Computed values

crystal & symmetry & theory & birefringence & refractive index \\
\hline
Sr₃CaO₄ & Pm-3m & r2SCAN, of the electrons alone, at long wavelengths & 0.000 & 1.878 \\
Na₂Zn₂Si₂O₇ & Ama2 & r2SCANh, of the electrons alone, at long wavelengths & 0.022 & 1.621 \\